| crystal | space group | case | theory | remark | result | observed |
|---|---|---|---|---|---|---|
| beta-RbCO₂ | - | - | TPSS | - | calculated widest gap near the Fermi level 3.291 eV; calculated gap between filled and empty levels 3.291 eV | - |
| CsRb3K2Bi2 | P3m1 | neutral K-on-Rb antisite (next to 4 Bi, 1 Cs, 3 K and 3 Rb), 32-atom cell | HSE06 | - | calculated widest gap near the Fermi level 0.403 eV; calculated gap between filled and empty levels 0.403 eV | - |
| sodium gold selenide NaAuSe₂ | P2₁/c | neutral Au vacancy, 32-atom supercell | HSE06 | - | calculated widest gap near the Fermi level 0.592 eV; calculated gap between filled and empty levels 0.389 eV; net spin moment of the cell 1 μB; largest spin moment on one atom 0.250 μB | - |
| ordered YSc₀.₅In₀.₅N₂ | C2/m | Cd substitutional on In, site fraction 1/4 | HSE06 | - | calculated widest gap near the Fermi level 1.872 eV; calculated gap between filled and empty levels 0.000 eV | - |
| Na3ScF6 | P21/c | - | PBE0-1/3 | - | calculated widest gap near the Fermi level 10.98 eV; calculated gap between filled and empty levels 10.98 eV | - |
| Na₂TlSbI₆ | R3 | neutral I vacancy (site 2 of 2), 30-atom supercell | HISS | - | calculated widest gap near the Fermi level 1.780 eV; calculated gap between filled and empty levels 1.780 eV; net spin moment of the cell 1 μB; largest spin moment on one atom 0.526 μB | - |
| yttrium scandium indium nitride YSc₃In₂N₆ | C2 | Hg substitutional on In (site 1 of 2), 16.7% Hg substitution | r2SCAN | - | calculated widest gap near the Fermi level 1.448 eV; calculated gap between filled and empty levels 0.000 eV | - |
| selenium monosulfide | P1 | - | HSE06+D3(BJ) | - | calculated widest gap near the Fermi level 1.943 eV; calculated gap between filled and empty levels 1.943 eV | - |
| hafnium tin oxide HfSnO₄ | Cmmm | neutral interstitial O, 48-atom supercell | PBEsol | - | calculated widest gap near the Fermi level 2.495 eV; calculated gap between filled and empty levels 2.495 eV | - |
| Mg2HfTi3O10 | Cm | V substituting for Ti (site 3 of 3), 11.1% V | HSE06 | - | calculated widest gap near the Fermi level 3.524 eV; calculated gap between filled and empty levels 3.524 eV; net spin moment of the cell 1 μB; largest spin moment on one atom 0.801 μB | - |
| potassium cadmium tin sulfide K₂CdSnS₄ | C2 | I substitutional on S (site 2 of 2), 4.17% I substitution | r²SCAN0 | doubtful | calculated widest gap near the Fermi level 2.117 eV | undoped K2CdSnS4 (monoclinic): band gap = 2.2 eV |
| ordered Hf₀.₅Ti₀.₅GeO₄ | Cm | - | r²SCAN+rVV10 | - | calculated widest gap near the Fermi level 3.268 eV; calculated gap between filled and empty levels 3.268 eV | - |
| mercury zinc telluride Hg₃Zn₄Te₇ | Cm | - | r2SCAN | - | calculated widest gap near the Fermi level 0.588 eV; calculated gap between filled and empty levels 0.588 eV | - |
| tristrontium dibismuthide | R-3c | Sn substitutional on Bi, site fraction 1/12 | r2SCAN | - | calculated widest gap near the Fermi level 0.257 eV; calculated gap between filled and empty levels 0.257 eV | - |
| barium zirconium sulfide Ba₆ZrS₈ | Fm-3m | neutral S vacancy (6-fold site), 30-atom supercell | r2SCAN | doubtful | calculated widest gap near the Fermi level 2.057 eV | - |
| Ba2LaRuO6 | P-1 | Co substituting for Ru, 1 in 4 | HISS | not the ground state; doubtful | calculated widest gap near the Fermi level 1.986 eV | - |